{"formula": "4H-silicon carbide", "sg": "P6₃mc", "case": "Cl-As pair (ClC–AsSi), lowest-energy configuration for each charge state", "xc": "HSE", "remark": "not checked against measurements", "defect level E(+1/0) − Ev, hydrostatic strain with ΔV/V₀ = -1.5% [eV]": 2.491, "defect level E(+1/0) − Ev, hydrostatic strain with ΔV/V₀ = +1.5% [eV]": 2.453, "defect level E(+1/0) − Ev, (001) biaxial strain of -2% [eV]": 2.448, "defect level E(+1/0) − Ev, (001) biaxial strain of +2% [eV]": 2.299, "(+1/0) charge transition level above the VBM at -1% strain under uniaxial stress along [100], most favorable defect orientation [eV]": 2.400, "(+1/0) charge transition level above the VBM at +1% strain under uniaxial stress along [100], most favorable defect orientation [eV]": 2.411}
{"formula": "hexagonal lanthanum oxide", "sg": "P3̄m1", "case": "vacancy-Hf pair (VLa–HfLa), lowest-energy configuration for each charge state", "xc": "HSE", "remark": "the supercell may bias an open shell's anisotropy; not checked against measurements", "defect level E(-2/-3) − Ev, hydrostatic strain with ΔV/V₀ = -1.5% [eV]": 5.064, "defect level E(-2/-3) − Ev, hydrostatic strain with ΔV/V₀ = +1.5% [eV]": 5.070, "defect level E(-2/-3) − Ev, (001) biaxial strain of -2% [eV]": 5.263, "defect level E(-2/-3) − Ev, (001) biaxial strain of +2% [eV]": 4.790, "(-2/-3) charge transition level above the VBM at -1% strain under uniaxial stress along [100], most favorable defect orientation [eV]": 5.068, "(-2/-3) charge transition level above the VBM at +1% strain under uniaxial stress along [100], most favorable defect orientation [eV]": 5.034}
{"formula": "θ-alumina", "case": "Hf-F pair (HfAl–FO), lowest-energy configuration for each charge state", "xc": "HSE", "remark": "the supercell may bias an open shell's anisotropy; not checked against measurements", "defect level E(-1/-2) − Ev, hydrostatic strain with ΔV/V₀ = -1.5% [eV]": 6.109, "defect level E(-1/-2) − Ev, hydrostatic strain with ΔV/V₀ = +1.5% [eV]": 6.028, "defect level E(-1/-2) − Ev, (001) biaxial strain of -2% [eV]": 6.122, "defect level E(-1/-2) − Ev, (001) biaxial strain of +2% [eV]": 6.016, "(-1/-2) charge transition level above the VBM at -1% strain under uniaxial stress along [100] [eV]": 6.101, "(-1/-2) charge transition level above the VBM at +1% strain under uniaxial stress along [100] [eV]": 6.038}
{"formula": "alpha-quartz SiO2", "sg": "P3221", "case": "C on Si's site next to interstitial Na, in its lowest form at each charge", "xc": "HSE", "remark": "the pair may not be bound; the supercell may bias an open shell's anisotropy; not checked against measurements", "defect level E(+2/+1) − Ev, hydrostatic strain with ΔV/V₀ = -1.5% [eV]": 0.225, "defect level E(+2/+1) − Ev, hydrostatic strain with ΔV/V₀ = +1.5% [eV]": 0.373, "defect level E(+2/+1) − Ev, (001) biaxial strain of +2% [eV]": 0.456, "(+2/+1) charge transition level above the VBM at -1% strain under uniaxial stress along [100], most favorable defect orientation [eV]": 0.295, "(+2/+1) charge transition level above the VBM at +1% strain under uniaxial stress along [100], most favorable defect orientation [eV]": 0.351}
{"formula": "monoclinic zirconia", "case": "Ga-Ga pair (GaZr–GaZr), lowest-energy configuration for each charge state", "xc": "HSE", "remark": "its two charges lie on unlike sites or axes; not checked against measurements", "defect level E(0/-2) − Ev, hydrostatic strain with ΔV/V₀ = -1.5% [eV]": 1.586, "defect level E(0/-2) − Ev, hydrostatic strain with ΔV/V₀ = +1.5% [eV]": 1.601, "defect level E(0/-2) − Ev, (001) biaxial strain of -2% [eV]": 1.668, "defect level E(0/-2) − Ev, (001) biaxial strain of +2% [eV]": 1.560, "(0/-2) charge transition level above the VBM at -1% strain under uniaxial stress along [100] [eV]": 1.629, "(0/-2) charge transition level above the VBM at +1% strain under uniaxial stress along [100] [eV]": 1.548}
{"formula": "C", "sg": "Fd-3m", "case": "S on C's site next to interstitial H, in its lowest form at each charge", "xc": "HSE", "defect level E(+1/0) − Ev, hydrostatic strain with ΔV/V₀ = -1.5% [eV]": 4.073, "defect level E(+1/0) − Ev, hydrostatic strain with ΔV/V₀ = +1.5% [eV]": 4.027, "thermodynamic transition level +1/0 above the valence band edge for -2% biaxial strain on (001), in the most stable defect orientation [eV]": 3.842, "thermodynamic transition level +1/0 above the valence band edge for +2% biaxial strain on (001), in the most stable defect orientation [eV]": 3.566, "(+1/0) charge transition level above the VBM at -1% strain under uniaxial stress along [110], most favorable defect orientation [eV]": 3.943, "(+1/0) charge transition level above the VBM at +1% strain under uniaxial stress along [110], most favorable defect orientation [eV]": 3.819}
{"formula": "HfO2", "sg": "Pca21", "case": "C on O's site next to Sr on Hf's site, in its lowest form at each charge", "xc": "HSE", "remark": "the supercell may bias an open shell's anisotropy; not checked against measurements", "defect level E(0/-1) − Ev, hydrostatic strain with ΔV/V₀ = -1.5% [eV]": 3.451, "defect level E(0/-1) − Ev, (001) biaxial strain of -2% [eV]": 3.550, "(0/-1) charge transition level above the VBM at -1% strain under uniaxial stress along [100] [eV]": 3.436}
{"formula": "zircon-type ZrSiO₄", "case": "P-F pair (PSi–FO), lowest-energy configuration for each charge state", "xc": "HSE", "remark": "the pair may not be bound; not checked against measurements", "defect level E(+2/0) − Ev, hydrostatic strain with ΔV/V₀ = -1.5% [eV]": 3.896, "defect level E(+2/0) − Ev, hydrostatic strain with ΔV/V₀ = +1.5% [eV]": 3.883, "defect level E(+2/0) − Ev, (001) biaxial strain of -2% [eV]": 3.839, "defect level E(+2/0) − Ev, (001) biaxial strain of +2% [eV]": 3.933, "(+2/0) charge transition level above the VBM at -1% strain under uniaxial stress along [100], most favorable defect orientation [eV]": 3.885, "(+2/0) charge transition level above the VBM at +1% strain under uniaxial stress along [100], most favorable defect orientation [eV]": 3.907}
{"formula": "rutile germanium dioxide", "case": "vacancy-Al pair (VO–AlGe), lowest-energy configuration for each charge state", "xc": "HSE", "remark": "its two charges lie on unlike sites or axes; not checked against measurements", "defect level E(+1/-1) − Ev, hydrostatic strain with ΔV/V₀ = -1.5% [eV]": 2.962, "defect level E(+1/-1) − Ev, hydrostatic strain with ΔV/V₀ = +1.5% [eV]": 2.950, "defect level E(+1/-1) − Ev, (001) biaxial strain of -2% [eV]": 3.085, "defect level E(+1/-1) − Ev, (001) biaxial strain of +2% [eV]": 2.865, "(+1/-1) charge transition level above the VBM at -1% strain under uniaxial stress along [100] [eV]": 2.979, "(+1/-1) charge transition level above the VBM at +1% strain under uniaxial stress along [100] [eV]": 2.947}
{"formula": "diamond cubic silicon", "case": "O-Pt pair (Oᵢ–Pt_Si), lowest-energy configuration for each charge state", "xc": "HSE", "defect level E(+1/0) − Ev, hydrostatic strain with ΔV/V₀ = -1.5% [eV]": 0.080, "defect level E(+1/0) − Ev, hydrostatic strain with ΔV/V₀ = +1.5% [eV]": 0.103, "(+1/0) charge transition level above the VBM at +1% strain under uniaxial stress along [110], most favorable defect orientation [eV]": 0.017}
{"formula": "alpha-gallium nitride", "case": "P-Be pair (PN–BeGa), lowest-energy configuration for each charge state", "xc": "HSE", "remark": "not checked against measurements", "defect level E(0/-1) − Ev, hydrostatic strain with ΔV/V₀ = -1.5% [eV]": 1.188, "defect level E(0/-1) − Ev, hydrostatic strain with ΔV/V₀ = +1.5% [eV]": 1.151, "defect level E(0/-1) − Ev, (001) biaxial strain of -2% [eV]": 1.203, "defect level E(0/-1) − Ev, (001) biaxial strain of +2% [eV]": 1.029, "(0/-1) charge transition level above the VBM at -1% strain under uniaxial stress along [100], most favorable defect orientation [eV]": 1.125, "(0/-1) charge transition level above the VBM at +1% strain under uniaxial stress along [100], most favorable defect orientation [eV]": 1.130}
{"formula": "hafnium silicate", "sg": "I4₁/amd", "case": "Ti-F pair (TiHf–FO), lowest-energy configuration for each charge state", "xc": "HSE", "remark": "the supercell may bias an open shell's anisotropy; not checked against measurements", "defect level E(0/-1) − Ev, hydrostatic strain with ΔV/V₀ = -1.5% [eV]": 5.960, "defect level E(0/-1) − Ev, hydrostatic strain with ΔV/V₀ = +1.5% [eV]": 5.666, "defect level E(0/-1) − Ev, (001) biaxial strain of -2% [eV]": 6.120, "defect level E(0/-1) − Ev, (001) biaxial strain of +2% [eV]": 5.510, "(0/-1) charge transition level above the VBM at -1% strain under uniaxial stress along [100], most favorable defect orientation [eV]": 5.892, "(0/-1) charge transition level above the VBM at +1% strain under uniaxial stress along [100], most favorable defect orientation [eV]": 5.746}
{"formula": "zinc-blende AlAs", "sg": "F-43m", "case": "Fe on Al's site, in its lowest form at each charge", "xc": "HSE", "remark": "a doubtful electronic state; not checked against measurements", "defect level E(0/-1) − Ev, hydrostatic strain with ΔV/V₀ = -1.5% [eV]": 0.827, "defect level E(0/-1) − Ev, hydrostatic strain with ΔV/V₀ = +1.5% [eV]": 0.792, "defect level E(0/-1) − Ev, (001) biaxial strain of -2% [eV]": 0.744, "defect level E(0/-1) − Ev, (001) biaxial strain of +2% [eV]": 0.648, "(0/-1) charge transition level above the VBM at -1% strain under uniaxial stress along [110] [eV]": 0.758, "(0/-1) charge transition level above the VBM at +1% strain under uniaxial stress along [110] [eV]": 0.772}
{"formula": "boron nitride", "sg": "F4̄3m", "case": "H-Mg pair (Hᵢ–Mg_B), lowest-energy configuration for each charge state", "xc": "HSE", "remark": "not checked against measurements", "defect level E(0/-2) − Ev, hydrostatic strain with ΔV/V₀ = -1.5% [eV]": 4.868, "defect level E(0/-2) − Ev, hydrostatic strain with ΔV/V₀ = +1.5% [eV]": 4.762, "thermodynamic transition level 0/-2 above the valence band edge for -2% biaxial strain on (001), in the most stable defect orientation [eV]": 4.798, "thermodynamic transition level 0/-2 above the valence band edge for +2% biaxial strain on (001), in the most stable defect orientation [eV]": 4.512, "(0/-2) charge transition level above the VBM at -1% strain under uniaxial stress along [110], most favorable defect orientation [eV]": 4.790, "(0/-2) charge transition level above the VBM at +1% strain under uniaxial stress along [110], most favorable defect orientation [eV]": 4.737}
{"formula": "wurtzite aluminum nitride", "sg": "P6₃mc", "case": "Ti-S pair (TiAl–SN), lowest-energy configuration for each charge state", "xc": "HSE", "remark": "the pair may not be bound; not checked against measurements", "defect level E(+2/+1) − Ev, hydrostatic strain with ΔV/V₀ = -1.5% [eV]": 2.589, "defect level E(+2/+1) − Ev, hydrostatic strain with ΔV/V₀ = +1.5% [eV]": 2.536, "defect level E(+2/+1) − Ev, (001) biaxial strain of -2% [eV]": 2.750, "defect level E(+2/+1) − Ev, (001) biaxial strain of +2% [eV]": 2.363, "(+2/+1) charge transition level above the VBM at -1% strain under uniaxial stress along [100], most favorable defect orientation [eV]": 2.589, "(+2/+1) charge transition level above the VBM at +1% strain under uniaxial stress along [100], most favorable defect orientation [eV]": 2.514}
{"formula": "cassiterite (SnO2)", "case": "rhenium atom occupying a tin lattice site, in its lowest form at each charge", "xc": "HSE", "remark": "the supercell may bias an open shell's anisotropy; not checked against measurements", "defect level E(+1/0) − Ev, hydrostatic strain with ΔV/V₀ = -1.5% [eV]": 2.547, "defect level E(+1/0) − Ev, hydrostatic strain with ΔV/V₀ = +1.5% [eV]": 2.464, "defect level E(+1/0) − Ev, (001) biaxial strain of -2% [eV]": 2.596, "defect level E(+1/0) − Ev, (001) biaxial strain of +2% [eV]": 2.448, "(+1/0) charge transition level above the VBM at -1% strain under uniaxial stress along [100] [eV]": 2.513, "(+1/0) charge transition level above the VBM at +1% strain under uniaxial stress along [100] [eV]": 2.497}
{"formula": "3C-gallium phosphide", "case": "vacancy-Si pair (VGa–SiGa), lowest-energy configuration for each charge state", "xc": "HSE", "remark": "the spin is unsure; not checked against measurements", "defect level E(0/-1) − Ev, hydrostatic strain with ΔV/V₀ = -1.5% [eV]": 0.567, "defect level E(0/-1) − Ev, hydrostatic strain with ΔV/V₀ = +1.5% [eV]": 0.608, "thermodynamic transition level 0/-1 above the valence band edge for +2% biaxial strain on (001), in the most stable defect orientation [eV]": 0.521, "(0/-1) charge transition level above the VBM at -1% strain under uniaxial stress along [110], most favorable defect orientation [eV]": 0.510, "(0/-1) charge transition level above the VBM at +1% strain under uniaxial stress along [110], most favorable defect orientation [eV]": 0.577}
{"formula": "Si2N2O", "sg": "Cmc21", "case": "N on O's site next to interstitial H, in its lowest form at each charge", "xc": "HSE", "remark": "the supercell may bias an open shell's anisotropy; not checked against measurements", "defect level E(+1/0) − Ev, hydrostatic strain with ΔV/V₀ = -1.5% [eV]": 0.042, "defect level E(+1/0) − Ev, hydrostatic strain with ΔV/V₀ = +1.5% [eV]": 0.003, "defect level E(+1/0) − Ev, (001) biaxial strain of -2% [eV]": 0.170, "(+1/0) charge transition level above the VBM at -1% strain under uniaxial stress along [100] [eV]": 0.070}
{"formula": "ZB gallium arsenide", "case": "vanadium-on-Ga substitution, lowest-energy configuration for each charge state", "xc": "HSE", "defect level E(0/-1) − Ev, hydrostatic strain with ΔV/V₀ = -1.5% [eV]": 1.222, "thermodynamic transition level 0/-1 above the valence band edge for -2% biaxial strain on (001), in the most stable defect orientation [eV]": 1.123, "(0/-1) charge transition level above the VBM at -1% strain under uniaxial stress along [110], most favorable defect orientation [eV]": 1.139, "(0/-1) charge transition level above the VBM at +1% strain under uniaxial stress along [110], most favorable defect orientation [eV]": 1.134}
{"formula": "rhombohedral LaAlO3", "sg": "R-3c", "case": "Si on Al's site next to a vacancy of O, in its lowest form at each charge", "xc": "HSE", "remark": "rough, as the host's stress is far from linear; the pair may not be bound; the supercell may bias an open shell's anisotropy; not checked against measurements", "defect level E(+2/+1) − Ev, hydrostatic strain with ΔV/V₀ = -1.5% [eV]": 3.670, "defect level E(+2/+1) − Ev, hydrostatic strain with ΔV/V₀ = +1.5% [eV]": 3.739, "defect level E(+2/+1) − Ev, (001) biaxial strain of +2% [eV]": 3.685, "(+2/+1) charge transition level above the VBM at -1% strain under uniaxial stress along [100], most favorable defect orientation [eV]": 3.615, "(+2/+1) charge transition level above the VBM at +1% strain under uniaxial stress along [100], most favorable defect orientation [eV]": 3.668}